Q: What does optB88-vdW//r2SCAN+rVV10 give for dicarbonyl(cyclopentadienyl)(ethyl)ruthenium adsorbed on a full inhibitor layer of acetylacetone (enol) (bound by Hacac → C5H7O2* + ½ H2; 3.4 per nm²) on bare TiN(100) surface (supercell area of 1.78 nm²) (remark: not checked against measurements; its electronic state is in doubt)?
A: The molecular ΔE_ads (negative for binding) is -0.66 eV.

Q: What does r2SCAN+rVV10 give for tetrakis(tert-butoxo)hafnium adsorbed on chlorinated (-111) surface of monoclinic HfO2 with terminal and bridging Cl coverages of 2.3 and 6.9 nm⁻², respectively (supercell area of 1.31 nm²) (remark: includes the strain of a crowded layer)?
A: The change in the cell's dipole moment on adsorption (positive if its positive end points outward) is 0.06 e Å, the ZPVE contribution to the adsorption energy is 0.03 eV and the adsorption entropy ΔS_ads at 250 °C and 1 bar, harmonic approximation is -218 J/(mol K).

Task: estimate the transition-state theory on r2SCAN+rVV10 result for H2 adsorbed on a full inhibitor layer of benzaldehyde (bound by benzaldehyde → C7H5O* + ½ H2; 2.5 per nm²) on pristine Ru(0001) (1.57 nm² periodic slab, gas held at 10 Pa) (remark: this method missed its lab check on layers' densities and losses; includes a rearrangement of the surface).
Answer: log10 θeq of the intact molecule at 250 °C, neglecting reactions -9.4

Task: estimate the transition-state theory on ωB97M-V//r2SCAN+rVV10 result for the reaction O-[C3H9Si]* + ZnEt2 → O-ZnEt* + [C3H9Si]Et (ZnEt2 = diethylzinc) at a full inhibitor layer of (dimethylamino)trimethylsilane (bound by SiMe3(NMe2) + H* → SiC3H9* + C2H7N; 2.7 per nm²) on amorphous Al2O3 with 7.2 OH/nm² (1.11 nm² periodic slab, gas held at 10 Pa) (remark: not checked against measurements; one patch of a glass that a learned potential made; the slab has a lower form; with estimated vibrations).
Answer: log10(net TOF / s⁻¹) at 150 °C, without competing reactions -14.6, log10(net TOF / s⁻¹) at 250 °C, without competing reactions -12.0 and log10(net TOF / s⁻¹) at 350 °C, without competing reactions -10.2

Q: What does transition-state theory on optB88-vdW//r2SCAN+rVV10 give for trihydrido(trimethylamine)aluminium adsorbed on a full inhibitor layer of (dimethylamino)trimethylsilane (bound by SiMe3(NMe2) + H* → SiC3H9* + C2H7N; 2.8 per nm²) on amorphous SiO2 with 4.1 OH/nm² (supercell area of 1.45 nm²) (remark: not checked against measurements; one patch of a glass that a learned potential made; the slab has a lower form; with estimated vibrations)?
A: The common logarithm of k_des in s⁻¹ for the molecularly adsorbed species leaving intact at 150 °C is 10.5, the common logarithm of k_des in s⁻¹ for the molecularly adsorbed species leaving intact at 250 °C is 11.7 and the common logarithm of k_des in s⁻¹ for the molecularly adsorbed species leaving intact at 350 °C is 12.4.

Q: What does transition-state theory on r2SCAN+rVV10 give for the reaction Hf(NMe2)4 → Hf(NMe2)3* + NMe2* (Hf(NMe2)4 = tetrakis(dimethylamido)hafnium) at a full inhibitor layer of octylphosphonic acid (bound by OctPO3H2 → PC8H18O3* + ½ H2; 5.4 per nm²) on pristine Cu(111) (1.48 nm² periodic slab, gas held at 10 Pa) (remark: not checked against measurements; a surface atom is drawn up, over an unknown barrier; from a constrained structure, not a true saddle; its electronic state is in doubt; the final products' energy is unknown; the inhibitors move aside, over an unknown barrier; with estimated vibrations)?
A: The log10(net TOF / s⁻¹) at 150 °C, without competing reactions is -56.6, the log10(net TOF / s⁻¹) at 250 °C, without competing reactions is -46.8 and the log10(net TOF / s⁻¹) at 350 °C, without competing reactions is -40.1.

Task: estimate the transition-state theory on optB88-vdW//r2SCAN+rVV10 result for the reaction Al(iBu)3 → Al(iBu)2* + iBu* (Al(iBu)3 = triisobutylaluminium) at a full inhibitor layer of (dimethylamino)trimethylsilane (bound by SiMe3(NMe2) → SiC5H14N* + ½ H2; 2.0 per nm²) on pristine W(110) (1.48 nm² periodic slab, gas held at 10 Pa) (remark: not checked against measurements; from a constrained structure, not a true saddle; the inhibitors move aside, over an unknown barrier; with estimated vibrations).
Answer: base-10 logarithm of the unimolecular rate constant from the adsorbed state in s⁻¹ at 250 °C -4.7